Q: What does a mean-field microkinetic model on optB88-vdW//rev-vdW-DF2 (worse than guessing on published processes) give for thermal ALD Rh on Rh(111), pulse sequence Rh(CH2CHCH2)3 → O3 → H2 (doses: 10 Pa for 2 s then 100 Pa for 10 s then 100 Pa for 10 s, with 5 s purges) (remark: this model missed its lab check; depends on steps whose barriers are unknown; the model has no sink for the precursor's carbon, so any that stays limits growth; self-limited growth)?
A: The net growth per cycle (GPC) of Rh at 100 °C is 0.20 atoms/nm², the net growth per cycle (GPC) of Rh at 200 °C is 1.3 atoms/nm², the net growth per cycle (GPC) of Rh at 300 °C is 1.3 atoms/nm² and the net growth per cycle (GPC) of Rh at 400 °C is 1.3 atoms/nm².